WC gives Ca₃BaF₄Cl₄ (I4mm, no. 107) a mixing energy relative to CaFCl and BaFCl in the P4/nmm structure of 39.52 meV atom⁻¹.